r2SCAN+rVV10 predicts that monoclinic (P21/c) ZrO2 with Sr on 3.12% of the cation sites and W on 3.12% of the cation sites (stress-free, one quasi-random Zr30SrWO64 cell) has a ⟨Z*⟩ of Sr of 2.62 e, a ⟨Z*⟩ of Zr of 5.32 e, a ⟨Z*⟩ of W of 6.83 e and a ⟨Z*⟩ of O of -2.64 e.

PBEsol (partly with r2SCAN force constants) + T-matrix and Boltzmann transport gives the Ge_Sb defect in zincblende AlSb (charge state -1, free-carrier scattering neglected, defect concentration 1 × 10²⁰ cm⁻³) (remark: the same calculation in r2SCAN missed its lab check on dopants that give free carriers; the defect's scattering is probably a little low) a lattice contribution to the thermal conductivity at 200 K of 50.3 W m⁻¹ K⁻¹, a lattice contribution to the thermal conductivity at 400 K of 23.9 W m⁻¹ K⁻¹ and a lattice contribution to the thermal conductivity at 600 K of 15.0 W m⁻¹ K⁻¹.

r2SCAN gives vacancy-compensated Cd-doped Pca2₁ HfO2, Cd on 6.25% of cation sites and vacancies on 3.12% of O sites (zero pressure, one Hf30Cd2O62 SQS) (remark: not checked against measurements) a computed electronic band gap (counting any defect levels) of 3.62 eV.

r2SCAN+rVV10 gives a (100)-oriented freestanding β-Ga2O3 (C2/m) film 6 cation layers thick (indices based on a 12.2 × 3.0 × 5.8 Å unit cell, 2×1 in-plane supercell, no adsorbates) (remark: the same calculation in HSE06 missed its lab check; the k-mesh can miss a band edge) an average bulk-referenced IP of the two surfaces of 7.33 eV.

HSE06 on r2SCAN+rVV10 geometries predicts that bilayer SnS2 stacked AbC AcB with one layer rotated in plane by 180° (P = 4 GPa along the layer normal, ABC notation starting at the bottom, uppercase for anion sites) (remark: not checked against measurements) has a change in average atomic-site electrostatic potential from the bottom layer to the top layer of 34.5 mV.

HSE06 on r2SCAN+rVV10 geometries predicts that AlN (wurtzite), In content 16.7% of cation sites ((0001) film, equibiaxial strain +3%, one SQS realization, cell contents Al40In8N48) (remark: this method missed its lab check) has a computed electronic band gap (counting any defect levels) of 3.76 eV.

r2SCAN+rVV10 predicts that the reaction O-H* + SiMe3(NMe2) → O-SiMe3* + HNMe2 (first ligand exchange) on wurtzite ZnO(0001) with a bridging hydroxyl coverage of 5.6 OH/nm² (1.08 nm² supercell) (remark: the polar slab has an unscreened field) has a transition-state interatomic distance of the H–N bond made in the reaction of 1.68 Å, a transition-state interatomic distance of the Si–O bond made in the reaction of 1.72 Å, a d(O–H) at the TS (bond cleaved) of 1.00 Å, a d(Si–N) at the TS (bond cleaved) of 2.32 Å and a ν_i(TS), lower bound of 120 1/cm.

r2SCAN predicts that vacancy-compensated Ba-doped Pca2₁ HfO2, Ba on 3.12% of cation sites and vacancies on 1.56% of O sites (zero pressure, one Hf31BaO63 SQS) has a direction-averaged clamped-strain static permittivity of 22.0, a κ along the long axis a (static, fixed strain) of 19.8, a static relative permittivity ε_r along the b axis at constant strain of 23.3 and an ε_cc(0) at fixed strain, c being the polar axis of 23.0.

LAK on r2SCAN geometries gives an O atom (bonded to 1 In and 3 Zn; 2.96 Å from the defect) at an O vacancy holding one H (charge -1; as H on metal; the missing O was bonded to 1 In and 3 Zn; nearest metals Zn at 1.5 Å, Zn at 2.0 Å, Zn at 2.1 Å, In at 2.1 Å and In at 3.5 Å) in amorphous indium-zinc oxide (1:3 In:Zn) (remark: such values missed their lab check; a learned potential made the glass; it may ionize in a larger cell; metals trap two of the electrons, and in HSE06 such forms are almost never as stable as charge +1) a ¹⁷O C_Q of -2.51 MHz.

LC-ωPBE + transition-state theory with a kT/h prefactor predicts that a dangling bond on an As atom bonded to one Al, one Ga and one In, near the interface of Al2O3 with As-terminated In0.5Ga0.5As(001) (1.0 Å into the In0.5Ga0.5As from interface 2, the lower As-terminated (001) face of In0.5Ga0.5As against Al2O3, total charge 0, reaction: As• + NH3 → As-NH2 + H) (remark: one path at one site in one model; the dangling bond's spin starts on another atom; the bonds that change differ from those named; the released atom ends up bonded, not free; not checked against measurements) has a base-10 logarithm of the zero-point-corrected forward rate in s⁻¹ at 125 °C of 1.7, a base-10 logarithm of the zero-point-corrected forward rate in s⁻¹ at 400 °C of 6.5, a common logarithm of the zero-point-corrected back-reaction rate in s⁻¹ at 125 °C of -7.6 and a common logarithm of the zero-point-corrected back-reaction rate in s⁻¹ at 400 °C of 1.0.

HSE06 on r2SCAN geometries gives an O atom (bonded to 3 In and 1 Zn; to 3 In and 1 Ga without the defect; 1.74 Å from the defect) at an O vacancy (charge +2; the missing O was bonded to 3 In and 1 Zn; nearest metals Zn at 1.9 Å, In at 1.9 Å, In at 2.6 Å, In at 2.9 Å and In at 3.0 Å) in amorphous In-Ga-Zn oxide (In:Ga:Zn = 3:1:2) (remark: such values missed their lab check; a learned potential made the glass) a ¹⁷O C_Q of -2.10 MHz.

transition-state theory on RPBE with r2SCAN+rVV10's prefactor gives a single Al adatom at a B step (with a triangular microfacet), with In in every second site of its edge, of Al(111) (remark: the same calculation in r2SCAN+rVV10 missed its lab check on barriers; the adatom is metastable, as it's lower once it enters or rearranges the surface; the added element's arrangement is assumed) a hopping rate per path along the step edge, at its foot, at 25 °C of 4e+08 s⁻¹, a hopping rate per path along the step edge, at its foot, at 100 °C of 2.5e+09 s⁻¹, a hopping rate per path along the step edge, at its foot, at 250 °C of 2.1e+10 s⁻¹ and a hopping rate per path along the step edge, at its foot, at 400 °C of 6.6e+10 s⁻¹.

HSE06-D3(BJ)//r2SCAN+rVV10 gives the reaction Sn* + 2 Al(CH3)3(g) → [2 Al in Sn's place, with 2 CH3 adsorbed]* + Sn(CH3)4(g) at a top Sn atom (originally bonded to 5 O) on bare rutile SnO2(110) (1.29 nm² cell) (remark: not checked against measurements; a state may be metastable; sensitive to the slab's thickness) a reaction energy for the conversion step of -8.02 eV.

HSE06+rVV10 on r2SCAN+rVV10 geometries predicts that isolated Hf atom on a suspended pristine 1T-TiS2 monolayer (remark: the same calculation in r2SCAN+rVV10 missed its lab check; a lower state that displaces an atom of the sheet isn't counted) has an E_sheet + E_free atom − E_sheet+atom at the most stable site of 6.80 eV.

transition-state theory on rev-vdW-DF2//r2SCAN+rVV10 (no better than guessing on published processes) gives the initial uptake of bis(tert-butylimido)bis(dimethylamido)molybdenum after the inhibitor ethanol (100 Pa; a full layer wherever it stays) on uncovered Mo(110) vs. NH2/NH-terminated amorphous Si3N4 (4.3 and 4.3 per nm² respectively) (precursor partial pressure 10 Pa) (remark: this method missed its lab check on sticking probabilities; first steps on ideal surfaces, not a film's selectivity; one patch of a glass that a learned potential made; the limits are for a further step that takes 1 s or no time; the slab has a lower form; this approach missed its lab check on selectivity; uptake on Mo(110) is rough; uptake on Si3N4 is rough) a lower estimate of log10 of the relative uptake rate, Mo(110) vs. Si3N4, at T = 150 °C of -35.3, a lower estimate of log10 of the relative uptake rate, Mo(110) vs. Si3N4, at T = 250 °C of -29.0, a lower estimate of log10 of the relative uptake rate, Mo(110) vs. Si3N4, at T = 350 °C of -24.7, an upper limit of log10 of the uptake rate on Mo(110) over that on Si3N4 at 150 °C of -18.8, an upper limit of log10 of the uptake rate on Mo(110) over that on Si3N4 at 250 °C of -15.4 and an upper limit of log10 of the uptake rate on Mo(110) over that on Si3N4 at 350 °C of -13.1.

r2SCAN+rVV10//rev-vdW-DF2 predicts that NH_ads → H_ads + N_ads on the (111) surface of nickel (remark: the same calculation in rev-vdW-DF2 missed its lab check) has a forward barrier E_a,fwd, referenced to the adsorbed reactant of 1.47 eV.